Crystal & System & Functional & Remark & Apparent barrier (transition state vs. separated reactants) [eV] & Barrier height measured from the adsorbed state [eV] \\
\hline
methylated amorphous SiO2 (a model of SiOCH), with 2.8 Si-CH3 and 1.4 OH per nm² & reaction [C5H9O2]* + Ru(EtCp)2 → EtCp* + [C5H9O2]Ru(EtCp) (Ru(EtCp)2 = bis(ethylcyclopentadienyl)ruthenium) at a full inhibitor layer of pivalic acid (bound by tBuCOOH + OH* → C5H9O2* + H2O; 0.7 per nm²), 1.45 nm² cell & optB88-vdW//r2SCAN+rVV10 & not checked against measurements; a higher saddle may lie on the way; from a constrained structure, not a true saddle; one patch of a glass that a learned potential made; the slab may have a lower form & 3.19 & 4.18 \\